DFT results

single Mo adatom at a close-packed step on Mo(110) with 50% Cu in the edge row, at every other site / r²SCAN+rVV10 (remark: the adatom is metastable, as it's lower once it enters or rearranges the surface; the slab's magnetism may be an artefact; the added element's arrangement is assumed) / first-neighbor distance to Mo at the foot of the step 2.38 Å / Bader charge at the foot of the step -0.11 e / magnitude of the Hirshfeld spin moment at the step's foot 0.01 μB